Calculated properties

Crystal, Functional, Distance to the nearest Ni atom (at its lowest site) [Å], Height above the clean surface's outermost atom (at its lowest site) [Å], Bader charge (at its lowest site) [e], Magnitude of its Hirshfeld spin moment (at its lowest site) [μB], Energy in the hcp hollow less that in the fcc hollow [eV]
single Al adatom on 1.5% biaxially tensile-strained Ni(111), RPBE, 2.36, 1.80, 0.96, 0.07, -0.031